First-principles data

perovskite MnGeO3; r2SCAN+U; density 6.01 g/cm³; energy above competing phases 75 meV/atom [expt.: MnGeO3 (orthopyroxene, Pbca): density = 4.777 g/cm³ (calculated from lattice constants, X-ray diffraction)]
Pb3Tm4O9 (R3, #146); r2SCAN meta-GGA; energy of formation -2.81 eV per atom
Li2BaGe (Pmmn, #59); r2SCAN+rVV10; net moment 0.00 μB per atom
TeO2 (Ama2, #40); diffusion Monte Carlo on cohesion (with LDA's fixed nodes); cohesive energy by diffusion Monte Carlo 3.42 eV per atom [expt.: TeO2 (P41212): cohesive energy = 3.57 eV per atom (heats of formation)]
ordered Cs0.2Li0.8Cl (Cmcm, #63); DFT (PBE); density 2.35 g/cm³; energy above competing phases 27 meV/atom; cohesive energy 3.31 eV/atom
K3AgO2 (Ibam); HSE06 hybrid DFT; calculated least direct gap 3.11 eV
CuGaI4 (I-42m, #121); r2SCAN+rVV10; density 5.10 g/cm³; energy above competing phases -23 meV/atom; cohesive energy 2.61 eV/atom
Li3Ni2Ga3 (I-42d, #122); DFT (PBE); net moment 0.00 μB per atom
RbClO4 (Cmcm, #63); r2SCAN meta-GGA; density 3.01 g/cm³; energy above competing phases 47 meV/atom; cohesive energy 2.92 eV/atom [expt.: RbClO4 (Pnma): density = 3.04 g/cm³ (298 K)]
RbCuTiTe3 (P21/m, #11); HSE06 hybrid DFT; calculated least direct gap 0.35 eV
MgGa2ZrN4 (P-3m1, #164); HSE06 hybrid DFT; calculated band gap 2.33 eV
Ca(OH)2·H2O (C2/m, #12); r2SCAN+rVV10; density 2.04 g/cm³; energy above competing phases 17 meV/atom; cohesive energy 4.18 eV/atom
Na6Ni3O10 (C2/m, #12); r2SCAN meta-GGA; density 3.82 g/cm³; energy above competing phases 95 meV/atom; cohesive energy 3.78 eV/atom; states at Fermi level 0.21 per eV per atom
Ba2FeO4 (C2/m); r2SCAN meta-GGA (remark: the crystal is unstable); energy to give off O2 2.99 eV per molecule
Rb2AgAuI6 (I4/mmm, #139); r2SCAN+rVV10; net moment 0.00 μB per atom
KIF4 (I4/mcm, #140); r2SCAN meta-GGA; volume 19.0 Å³ per atom